First-principles data

1. triclinic ordered Sn0.25Ge0.75Se0.5Te0.5 [#1], V(Te)^× defect (next to 5 Ge and 1 Sn), 32-atom simulation cell: GGA-PBEsol mean outward shift of the defect site's first shell of neighbours -0.239 Å, largest shift of a host atom 1.028 Å
2. tetragonal KMnAs [#129], As(Mn)^× defect, 24-atom simulation cell: GGA-PBEsol mean outward shift of the defect site's first shell of neighbours 0.231 Å, largest shift of a host atom 0.231 Å
3. hexagonal ordered W0.25Mo0.75Se2 [#187], V(Se)^× defect (site 3 of 4), 36-atom simulation cell: PBE+D3(BJ) mean outward shift of the defect site's first shell of neighbours -0.019 Å, largest shift of a host atom 0.048 Å
4. monoclinic SrZrNb2O8 [#5], Zr(Nb)^× defect (site 1 of 2), 24-atom simulation cell: GGA-PBE mean outward shift of the defect site's first shell of neighbours 0.131 Å, largest shift of a host atom 0.153 Å
5. orthorhombic CoAuSi2 [#31], V(Si)^× defect (site 2 of 2), 32-atom simulation cell: GGA-PBEsol mean outward shift of the defect site's first shell of neighbours -0.057 Å, largest shift of a host atom 0.419 Å
6. ZrAl3-type Pd3Tl, V(Pd)^× defect (site 1 of 3), 32-atom simulation cell: r²SCAN mean outward shift of the defect site's first shell of neighbours -0.034 Å, largest shift of a host atom 0.087 Å
7. rhombohedral Li4Au2GaAs [#160], V(Ga)^× defect, 32-atom simulation cell: GGA-PBEsol mean outward shift of the defect site's first shell of neighbours -0.142 Å, largest shift of a host atom 0.458 Å
8. monoclinic Au5CuSn6 [#12], V(Sn)^× defect (next to 6 Au), 36-atom simulation cell: GGA-PBEsol mean outward shift of the defect site's first shell of neighbours 0.028 Å, largest shift of a host atom 0.137 Å
9. tetragonal Ni3Zn2Al [#123], Zn(Al)^× defect, 24-atom simulation cell: GGA-PBE mean outward shift of the defect site's first shell of neighbours 0.013 Å, largest shift of a host atom 0.025 Å
10. HfVN2 [P3m1], neutral V vacancy, under +2.4% of biaxial strain in the (0001) plane, 36-atom cell: GGA-PBEsol mean outward shift of the defect site's first shell of neighbours 0.142 Å, largest shift of a host atom 0.173 Å
11. cubic SrHfO3, V(Hf)^× defect, 40-atom simulation cell: GGA-PBE mean outward shift of the defect site's first shell of neighbours 0.056 Å, largest shift of a host atom 0.259 Å
12. monoclinic ordered Hf0.6Zr0.4N [#12], V(N)^× defect (site 1 of 3), 30-atom simulation cell: r²SCAN mean outward shift of the defect site's first shell of neighbours 0.042 Å, largest shift of a host atom 0.051 Å
13. monoclinic Mg17Tl6Al6 [#5], V(Mg)^× defect (site 7 of 9), 29-atom simulation cell: LDA mean outward shift of the defect site's first shell of neighbours -0.194 Å, largest shift of a host atom 2.507 Å
14. cubic ordered Ga0.25In0.75N [#215], V(In)^× defect, 32-atom simulation cell: GGA-PBE mean outward shift of the defect site's first shell of neighbours 0.196 Å, largest shift of a host atom 0.201 Å
15. triclinic ordered Mo0.5W0.5Te2 [#2], V(Te)^× defect (site 3 of 4), 24-atom simulation cell: rVV10 mean outward shift of the defect site's first shell of neighbours -0.163 Å, largest shift of a host atom 0.206 Å
16. monoclinic Pt3NiSi4 [#6], V(Pt)^× defect (site 3 of 3), 32-atom simulation cell: GGA-PBEsol mean outward shift of the defect site's first shell of neighbours -0.096 Å, largest shift of a host atom 0.245 Å
17. hexagonal NbW3Se8 [#187], W(Se)^× defect (site 2 of 4), 36-atom simulation cell: r2SCAN+rVV10 mean outward shift of the defect site's first shell of neighbours -0.195 Å, largest shift of a host atom 0.201 Å
18. cubic Li2PtSb [#216], V(Pt)^× defect, 32-atom simulation cell: GGA-PBE mean outward shift of the defect site's first shell of neighbours -0.028 Å, largest shift of a host atom 0.069 Å
19. SnPbGe2Se4 [Pm], neutral Ge vacancy (site 1 of 2), 32-atom cell: rVV10 mean outward shift of the defect site's first shell of neighbours 0.006 Å, largest shift of a host atom 0.391 Å
20. trigonal MgSnN2 [#156], V(Mg)^× defect, biaxial ε∥ = -2% on (0001), 36 atoms/cell: GGA-PBE mean outward shift of the defect site's first shell of neighbours 0.155 Å, largest shift of a host atom 0.198 Å
21. orthorhombic SiO2 [#46], V(O)^× defect (site 3 of 3), 36-atom simulation cell: GGA-PBEsol mean outward shift of the defect site's first shell of neighbours -0.340 Å, largest shift of a host atom 0.342 Å
22. cubic ordered InAs0.75P0.25 [#215], V(P)^× defect, 32-atom simulation cell: GGA-PBE mean outward shift of the defect site's first shell of neighbours -0.192 Å, largest shift of a host atom 0.192 Å
23. rhombohedral MnS [#166], V(Mn)^× defect, 28-atom simulation cell: GGA-PBE mean outward shift of the defect site's first shell of neighbours 0.138 Å, largest shift of a host atom 0.150 Å
24. monoclinic ordered In0.4Al0.6Sb [#8], V(Sb)^× defect (site 3 of 5), 30-atom simulation cell: GGA-PBE mean outward shift of the defect site's first shell of neighbours -0.302 Å, largest shift of a host atom 1.576 Å
25. monoclinic ordered In0.4Ga0.6Sb [#8], V(Sb)^× defect (site 5 of 5), 30-atom simulation cell: GGA-PBE mean outward shift of the defect site's first shell of neighbours -0.298 Å, largest shift of a host atom 0.755 Å
26. monoclinic Sc3InGa2N6 [#8], V(Ga)^× defect (site 2 of 2), 24-atom simulation cell: r²SCAN mean outward shift of the defect site's first shell of neighbours 0.147 Å, largest shift of a host atom 0.193 Å
27. orthorhombic TaWO4 [#65], W(Ta)^× defect, 24-atom simulation cell: r²SCAN mean outward shift of the defect site's first shell of neighbours 0.017 Å, largest shift of a host atom 0.146 Å
28. tetragonal ordered Mg0.25Zn0.75O [#121], Mg(Zn)^× defect (site 1 of 2), 32-atom simulation cell: GGA-PBE mean outward shift of the defect site's first shell of neighbours -0.022 Å, largest shift of a host atom 0.022 Å
29. tetragonal FePtPd2Ni4 [#99], Fe(Ni)^× defect (next to 4 Ni, 4 Pd and 4 Pt), 32-atom simulation cell: r²SCAN mean outward shift of the defect site's first shell of neighbours 0.010 Å, largest shift of a host atom 0.034 Å
30. NbMoSe4 [P-6m2], neutral Nb vacancy, 24-atom cell: PBE+D3(BJ) mean outward shift of the defect site's first shell of neighbours 0.005 Å, largest shift of a host atom 0.068 Å
31. Ta2F [Fmmm], neutral F vacancy, 36-atom cell: GGA-PBEsol mean outward shift of the defect site's first shell of neighbours 0.282 Å, largest shift of a host atom 0.282 Å
32. trigonal ordered CdSe0.75Te0.25 [#156], V(Te)^× defect, 32-atom simulation cell: GGA-PBE mean outward shift of the defect site's first shell of neighbours -0.267 Å, largest shift of a host atom 0.711 Å